{"formula": "lithium tetraselenophosphate (Li3PSe4)", "sg": "P-43m", "xc": "HSEsol", "theoretical band gap [eV]": 1.36}
{"formula": "CsKTa2S6", "sg": "P3m1", "xc": "r2SCAN+rVV10", "theoretical band gap [eV]": 0.39}
{"formula": "BaMn2CmO6", "sg": "P4/mmm", "xc": "r2SCAN", "theoretical band gap [eV]": 0.00}
{"formula": "Rb2CuBi", "sg": "Cmcm", "xc": "HSEsol", "theoretical band gap [eV]": 1.24}
{"formula": "Ba3P14", "sg": "P-3", "xc": "HSE06", "theoretical band gap [eV]": 1.97}
{"formula": "Sr2C3ON4(CO3)", "sg": "P1", "xc": "HSE06", "theoretical band gap [eV]": 3.75}
{"formula": "Lu12Re3Ru4", "sg": "P-6", "xc": "r2SCAN", "theoretical band gap [eV]": 0.00}
{"formula": "CoRuF8", "sg": "P-1", "xc": "r2SCAN", "theoretical band gap [eV]": 1.14}
{"formula": "Be3Sc2F12", "sg": "R-3c", "xc": "PBE0", "theoretical band gap [eV]": 10.26}
{"formula": "TlClO2", "sg": "P-421m", "xc": "r2SCAN+rVV10", "theoretical band gap [eV]": 1.64}
{"formula": "Cs2CaScBr6", "sg": "P-6m2", "xc": "HSE06", "theoretical band gap [eV]": 1.30}
{"formula": "CaCO3", "sg": "P-1", "xc": "r2SCAN+rVV10", "theoretical band gap [eV]": 5.45}
{"formula": "CuFeO(AsO4)", "sg": "C2/c", "xc": "r2SCANh", "theoretical band gap [eV]": 2.74}
{"formula": "La3YN4", "sg": "P4/mmm", "xc": "HSE06", "theoretical band gap [eV]": 0.64}
{"formula": "LiAlSiI6Br2", "sg": "P213", "xc": "HSE06", "theoretical band gap [eV]": 3.94}
{"formula": "LiY2PO6", "sg": "P21/c", "xc": "HSE06", "theoretical band gap [eV]": 7.03}